First-principles data

With OFR2, we obtain for monoclinic Cd$_{2}$Si$_{2}$P$_{3}$As in #5 (remark: doubtful: it includes the strain energy of another functional's geometry) a heat of formation of -0.2 eV per atom. With DFT-r2SCAN, we obtain for the (11$\bar{2}$0) surface of trigonal TaTi$_{2}$C$_{3}$ in #164 (9.2 Å film) a workfunction of 3.9 eV. With rigid-ion Morse (force field), we obtain for SnSiO4 in P63 (remark: doubtful) a Hill shear modulus of 23.58 GPa, a Hill-averaged Young's modulus of 65.47 GPa, a max. Γ phonon freq. (computed cell) of 1031 cm⁻¹, a Hill-averaged Poisson ratio of 0.388, a polycrystalline longitudinal sound velocity of 7.058 km s⁻¹ and a transverse sound velocity v$_{t}$ of the polycrystalline aggregate of 3.018 km s⁻¹. With MVS, we obtain for the (110) surface of cubic RuRhAl$_{2}$ in #225 (8.4 Å film) a workfunction of 4.7 eV. With DFT-r2SCAN, we obtain for monoclinic Rb$_{3}$NbSeSTe$_{2}$ in #8 a heat of formation of -1.2 eV per atom. With DFT-r2SCAN, we obtain for monoclinic Sc$_{6}$As$_{2}$Se$_{3}$S in #5 an electronic density of states near the Fermi level (within about 0.4 eV) of 0.459 states/eV per atom, a Hill shear modulus of 55.49 GPa, a Hill-averaged Young's modulus of 138.0 GPa, an energy of mixing ΔE$_{mix}$ (reference states: Sc$_{3}$AsSe$_{2}$ and Sc$_{3}$AsS$_{2}$, both in space group Immm) of 1.357 meV per atom, a Hill-averaged Poisson ratio of 0.244 and a polycrystalline longitudinal sound velocity of 5.862 km s⁻¹. Calculations on N substituting for O (site 1 of 2) in FeSO4F in C2/c (1 in 16) with PBEsol+DMFT (remark: not the ground state) yield a largest persistent d-electron local moment in the paramagnet of 4.755 μB and a maximum short-time (τ = 0) d-shell moment of 4.778 μB. With MGGAC, we obtain for monoclinic Ca$_{4}$FeMnNiC$_{5}$ in #8 a magnetization M of 0.4 μB/atom.